Simulation summary

At the PBEsol ΔSCF on r²SCAN+rVV10 geometries level, a C atom (bonded to H, O and 2 C) of intact adsorbed iPrOH on bare Cu(111) (coverage 1.14 per nm²) (remark: not checked against measurements) shows a core-level C 1s binding-energy shift (relative to C bonded to H, O and 2 C in gaseous iPrOH, after adding the adsorbate-free surface's work function) of -1.03 eV. According to ωB97M-V/SMD//B3LYP-D4, the aqueous Si(OH)$_3$-GeH$_3$ + F⁻ reaction (Si–Ge cleavage, SiGe cluster model) (1 M etchant, 3 more waters treated explicitly, associative channel) (remark: this method missed its lab check; the change with temperature is unreliable; ωB97M-V's barriers for Ge and SiGe are far above those from measured etch rates) has a maximum Gibbs energy rise from the reactants or any minimum to a later transition state at 80 °C of 44.7 kJ mol⁻¹ and a log10 of the per-bond transition state theory rate in s⁻¹ at 80 °C in 1 M etchant of 6.3. At the r²SCAN + harmonic transition-state theory level, an N vacancy near the interface of Si$_3$N$_4$ on the polar faces of GaN (1.4 Å into the amorphous Si3N4 from interface 2, the N face, (000-1), of GaN against Si3N4, total charge +1, reaction: the N vacancy + H2 → 2 H on its cations) (remark: one path at one site in one model; the bonds that change differ from those named; the reactants have a lower arrangement; only H's modes are counted; no tunnelling; not checked against measurements) shows a k$_H$/k$_D$ for the forward reaction at 125 °C of 1.9 and a k$_H$/k$_D$ for the forward reaction at 400 °C of 1.8. According to HSE06-D3//r²SCAN+rVV10, ZrCl$_4$ on suspended monolayer hexagonal BN (molecular adsorption, coverage 0.74 nm⁻²) (remark: not checked against measurements) has an adsorbate binding energy E$_b$ (more negative = stronger binding) of -0.53 eV. At the HSE level, the $\mathrm{Cr_{i}}$ defect in c-silicon (minimum-energy configuration at every charge state) shows a triply degenerate eigenvalue of the elastic dipole tensor (q = +1, E$_F$ = E$_v$, > 0 for dilatation of the crystal) of 5.4 eV. At the LAK on r²SCAN geometries level, an O atom (neighbours Ga at 1.84 Å (which has 4 O), Ga at 1.88 Å (3 O), Ga at 2.18 Å (5 O); 2.96 Å from the defect) at an O vacancy (charge +1; the missing O was bonded to 3 Ga; nearest metals Ga at 1.7 Å, Ga at 1.9 Å, Ga at 2.2 Å, Ga at 3.4 Å and Ga at 3.5 Å) in non-crystalline In–Ga–Zn oxide with [In]:[Ga]:[Zn] = 1:3:2 (remark: not checked against measurements; a learned potential made the glass; this form is never the stable one in HSE06) shows a ¹⁷O isotropic hyperfine coupling constant of -49.7 MHz, a principal ¹⁷O hyperfine coupling constant of smallest magnitude of -32.9 MHz, a ¹⁷O hyperfine tensor eigenvalue of second-largest magnitude of -33.0 MHz and a principal ¹⁷O hyperfine coupling constant of largest magnitude of -83.1 MHz. According to RPBE//rev-vdW-DF2, CHNCH adsorbed on the Ir (111) facet (remark: the same calculation in rev-vdW-DF2 missed its lab check) has a formation energy (gas-phase references: CH$_4$, NH$_3$, H$_2$) of 3.88 eV. According to harmonic transition-state theory on rev-vdW-DF2, the cleavage of adsorbed SiCl$_3$N(C(CH$_3$)(NCH$_3$))(CH$_3$) into surface-bound N,N'-dimethylacetamidinate and SiCl$_3$ on the nickel-terminated (100) face of delta-Ni$_2$Si (axes chosen so that b < a < c) (Me-amd: N,N'-dimethylacetamidinate) (remark: this method missed its lab check on barriers; DFT didn't follow the whole path; further bonds break past the saddle) has a lg(k$_{rev}$/s⁻¹) at 300 °C, site-normalised, unit coverages of -0.7 and a log10 of the reactive sticking coefficient at 300 °C of 0.0. At the r²SCAN on r²SCAN+rVV10 geometries level, a C atom (bonded to 3 H and C; one of 2 alike) of gaseous isopropanol (iPrOH) (isolated, in vacuum) shows an atoms-in-molecules (AIM) charge on C in the ground state of 0.06 e, an atoms-in-molecules (AIM) charge on C with the core vacancy present and its charge counted of -1.10 e and a highest minus lowest initial-state C 1s core-level shift (CLS) among like atoms of 0.18 eV. At the rev-vdW-DF2 level, an interstitial F atom beneath the C54-TiSi$_2$(111) surface with Si termination (axes a < b < c, 1.5 F atoms/nm², most stable site 2.15 to 4.3 Å deep) (remark: the clean surface is partly reconstructed; a host atom moved far off its site) shows a F local vibrational mode (LVM) frequency, lowest of three, host frozen of 229 cm-1, a middle of three vibrational eigenfrequencies with only the F atom free to move of 308 cm-1 and a highest of three vibrational eigenfrequencies with only the F atom free to move of 348 cm-1. According to rev-vdW-DF2, the CH$_2$CHCH$_2$* + O* → CH$_2$CHCH* + OH* step on the (211) surface of Rh (remark: this method missed its lab check) has an energy barrier measured from the isolated adsorbed reactants of 1.61 eV. At the GGA-PBEsol level, the band of the bend of OH bonded to Hf (one mode per cell) at the reacting site before the step O-H* + SiMe2(NMe2)2 → O-SiMe2(NMe2)* + HNMe2 on hydroxylated monoclinic HfO2(-111), with 2.3 terminal OH and 2.3 bridging OH per nm² (1.3 nm² cell) (remark: such values missed their lab check in r2SCAN+rVV10) shows a vibrational frequency in the harmonic approximation of 685 cm-1.